{"compound": "rhombohedral bismuth(III) iodide", "system": "two-dimensional structure, thickness 1 layer", "method": "DFT (LDA)", "remark": "doubtful: it includes the strain energy of another functional's geometry", "enthalpy of formation [eV atom⁻¹]": -0.7}
{"compound": "tetragonal HfZrSiGeO₈", "space_group": "I-4, tetragonal", "method": "DFT (PBE)", "enthalpy of formation [eV atom⁻¹]": -2.8}
{"compound": "α-anhydrous cadmium sulfate", "method": "DFT (PBEsol)", "enthalpy of formation [eV atom⁻¹]": -1.4, "expt.": "formation enthalpy -933.4 kJ/mol, or -1.612 eV/atom (single crystal, 298 K)"}
{"compound": "rutile-type iridium(IV) oxide", "method": "DFT (LDA)", "remark": "doubtful: it includes the strain energy of another functional's geometry", "enthalpy of formation [eV atom⁻¹]": -1.2, "expt.": "formation enthalpy -241.5 kJ/mol (298 K)"}
{"compound": "TiNiSi", "space_group": "F-43m", "method": "MACE-MPA-0+D3(BJ) (machine-learned potential)", "enthalpy of formation [eV atom⁻¹]": -0.7}
{"compound": "tetragonal LaScTe", "space_group": "P4/nmm, tetragonal", "method": "revPBE", "remark": "doubtful: it includes the strain energy of another functional's geometry", "enthalpy of formation [eV atom⁻¹]": -0.9}
{"compound": "orthorhombic TaW₂MoS₈", "space_group": "Pmm2, orthorhombic", "method": "r²SCAN+D3(BJ)", "enthalpy of formation [eV atom⁻¹]": -1.1}
{"compound": "triclinic Pd₄Te₃SeS₄", "space_group": "P1, triclinic", "method": "DFT (PBE)", "remark": "doubtful: it includes the strain energy of another functional's geometry", "enthalpy of formation [eV atom⁻¹]": -0.2}
{"compound": "orthorhombic Mo₃ReTe₈", "space_group": "Pmm2, orthorhombic", "method": "optB86b-vdW", "remark": "doubtful: it includes the strain energy of another functional's geometry", "enthalpy of formation [eV atom⁻¹]": -0.1}
{"compound": "rhombohedral HgZnSSe", "space_group": "R3m, rhombohedral", "method": "DFT (PBE)", "remark": "doubtful: it includes the strain energy of another functional's geometry", "enthalpy of formation [eV atom⁻¹]": -0.4}
{"compound": "wurtzite magnesium telluride", "method": "DFT (r2SCAN)", "remark": "doubtful: it includes the strain energy of another functional's geometry", "enthalpy of formation [eV atom⁻¹]": -1.1, "expt.": "formation enthalpy -209.2 kJ/mol (wurtzite, 298 K)"}
{"compound": "tetragonal LaRu₂P₂", "space_group": "I4/mmm, tetragonal", "method": "PET-OMAD-S (machine-learned potential)", "enthalpy of formation [eV atom⁻¹]": -1.1}
{"compound": "monoclinic AlNbTe₄", "space_group": "P2/m, monoclinic", "method": "SCAN", "remark": "doubtful: it includes the strain energy of another functional's geometry", "enthalpy of formation [eV atom⁻¹]": -0.3}
{"compound": "monoclinic ZrTiP₂Cl₂", "space_group": "Pm, monoclinic", "system": "two-dimensional structure, thickness 1 layer", "method": "MACE-MPA-0+D3(BJ) (machine-learned potential)", "enthalpy of formation [eV atom⁻¹]": -1.0}
{"compound": "monoclinic yttrium orthoniobate", "method": "MACE-MPA-0 (machine-learned potential)", "enthalpy of formation [eV atom⁻¹]": -3.3}
{"compound": "cubic CsKBi₂O₆", "space_group": "Fm-3m, cubic", "method": "MACE-MPA-0 (machine-learned potential)", "enthalpy of formation [eV atom⁻¹]": -1.2}